{"formula": "cubic O3SrV", "sg": "Pm-3m", "xc": "r2SCAN+DMFT at 600 K with no U on the anions, paramagnetic", "lowest DMFT plasmon energy E_p (most conductive polarization or polarization average) [eV]": 1.57}